At the r2SCAN meta-GGA level, an O atom (bonded to 2 Ga and 1 Zn; to 2 Ga and 2 Zn without the defect; 2.90 Å from the defect) at an O vacancy (charge +2; the missing O was bonded to 2 Ga and 1 Zn; nearest metals Ga at 2.3 Å, Ga at 2.8 Å, Zn at 3.4 Å and In at 4.0 Å) in low-density a-InGaZnO4 model with ρ = 5.24 g·cm⁻³ (remark: such values missed their lab check; a learned potential made the glass) shows a quadrupole coupling C_Q of ¹⁷O of -4.72 MHz and a field-gradient asymmetry η of 0.40.